DFT results

Ag<sub>In</sub><sup>×</sup> in SrAgIn<sub>2</sub> (Cmcm, no. 63) (32-site supercell) was studied in DFT-r2SCAN, where its electronic DOS in a window of about ±0.4 eV centered on the Fermi energy equals 0.382 states/eV per atom. Mn<sub>Fe</sub> (12-fold site) in Fe<sub>5</sub>GaP (P4/mmm, no. 123) (1 out of 20) was studied in DFT-PBEsol, where its electronic DOS in a window of about ±0.4 eV centered on the Fermi energy equals 0.822 states/eV per atom, its near-E<sub>F</sub> spin polarization equals -54.97 %, its total spin moment m<sub>s</sub> of the cell equals 40.53 μB and its maximum local spin moment equals 2.652 μB. Within vdW-DF3-opt2, Ir<sub>Nb</sub> (7-fold site) in Nb<sub>5</sub>Te<sub>4</sub> (I4/m, no. 87) (1 out of 15) is found to have an electronic DOS in a window of about ±0.4 eV centered on the Fermi energy of 0.660 states/eV per atom. Pb<sub>Ru</sub> in B2 TiRu (1 out of 16) was studied in LDA (VWN), where its electronic DOS in a window of about ±0.4 eV centered on the Fermi energy equals 0.470 states/eV per atom. TaPd<sub>2</sub> (Immm, no. 71) was studied in DFT-r2SCAN, where its electronic DOS in a window of about ±0.4 eV centered on the Fermi energy equals 0.557 states/eV per atom. V<sub>3</sub>Cr<sub>5</sub> (Im-3m, no. 229) was studied in mBEEF, where its electronic DOS in a window of about ±0.4 eV centered on the Fermi energy equals 0.765 states/eV per atom. Within MGGAC, Ge<sub>i</sub><sup>×</sup> in PdNi<sub>7</sub>Ge<sub>2</sub>Si<sub>6</sub> (Pm, no. 6) (32-site supercell) is found to have an electronic DOS in a window of about ±0.4 eV centered on the Fermi energy of 0.306 states/eV per atom. Within DFT (LDA), 2H-NbS2 (P63/mmc) is found to have an electronic DOS in a window of about ±0.4 eV centered on the Fermi energy of 0.716 states/eV per atom. Re<sub>W</sub> (site 1 of 2) in TaW<sub>4</sub>Si<sub>10</sub> (I4/mmm, no. 139) (12.5% Re substitution) was studied in r2SCAN+SOC, where its electronic DOS in a window of about ±0.4 eV centered on the Fermi energy equals 0.151 states/eV per atom. Within DFT-PBEsol, Ni<sub>Ru</sub> (site 3 of 3) in Ru<sub>5</sub>Co<sub>2</sub> (R-3m, no. 166) (5% Ni substitution) is found to have an electronic DOS in a window of about ±0.4 eV centered on the Fermi energy of 1.190 states/eV per atom, a near-E<sub>F</sub> spin polarization of -16.71 %, a total spin moment m<sub>s</sub> of the cell of 12 μB and a maximum local spin moment of 1.587 μB. Within DFT-HSE06, La<sub>Sc</sub> in Sc<sub>4</sub>TiN<sub>4</sub> (I4/m, no. 87) (1 out of 16) is found to have an electronic DOS in a window of about ±0.4 eV centered on the Fermi energy of 0.342 states/eV per atom. Within DFT-PBEsol, La2Sc2HfZrPt4 (C222) is found to have an electronic DOS in a window of about ±0.4 eV centered on the Fermi energy of 0.821 states/eV per atom, a shear modulus (VRH average) of 29.21 GPa, a VRH Young's modulus of 80.84 GPa, a maximum phonon frequency at Γ (simulation cell) of 276.9 cm^-1, a formation energy referenced to the I-4m2 phases of LaScHfPt<sub>2</sub> and LaScZrPt<sub>2</sub> of -0.473 meV atom⁻¹ and an isotropic Poisson ratio (VRH) of 0.384. Within DFT-HSE06, SrAuAl<sub>6</sub> (P4/mmm, no. 123) is found to have an electronic DOS in a window of about ±0.4 eV centered on the Fermi energy of 0.202 states/eV per atom. Within DFT-r2SCAN, VWRhPt (Pmmm, no. 47) is found to have an electronic DOS in a window of about ±0.4 eV centered on the Fermi energy of 0.588 states/eV per atom. Within BEEF-vdW, V<sub>Te</sub><sup>×</sup> (site 1 of 2) in Y<sub>4</sub>SnPTe<sub>2</sub> (P2/m, no. 10) (32-site supercell) is found to have an electronic DOS in a window of about ±0.4 eV centered on the Fermi energy of 0.421 states/eV per atom. BaRhIrSn2 (F222) was studied in SG4, where its electronic DOS in a window of about ±0.4 eV centered on the Fermi energy equals 0.506 states/eV per atom.